compound & symmetry & method & result & measured \\
\hline
ZnWO4 & P2/c & r2SCAN & maximum phonon frequency at Γ with the non-analytical term correction 901 cm^-1 & - \\
zincblende ZnSe & No. 216 & PBE & maximum phonon frequency at Γ with the non-analytical term correction 235 cm^-1; ωLO(q → 0) 235 cm^-1 & zone-centre LO phonon = 7.6 THz (cubic) \\